DFT results

Compound	Symmetry	System	Functional	Remark	Result
InAlN₂	#156	V(N)⁰ center (next to 1 Al and 3 In), 36-atom host supercell	PBE	doubtful	cell spin magnetic moment 0.386 Bohr magnetons; largest atomic spin magnetic moment 0.011 Bohr magnetons
alpha-elemental iron	-	Mn(Fe) center, 3.12% Mn doping	PBE	-	DOS within ~0.4 eV of E_F 0.940 states/eV per atom; spin polarization P close to the Fermi level 31.62 %; cell spin magnetic moment 65.88 Bohr magnetons; largest atomic spin magnetic moment 2.247 Bohr magnetons
Mn3NiF8	P2/m	neutral Mn vacancy (site 2 of 2), 24-atom cell	PBEsol	-	mean radial displacement of the defect's first coordination shell (positive outward) 0.198 Å; maximum host-atom displacement Δr_max 0.312 Å
Co₄Pd₃	-	thin film exposing the (100) face, ~10 Å thick ({211} of the parent cubic lattice)	LDA	-	magnetization M 1.1 Bohr magnetons per atom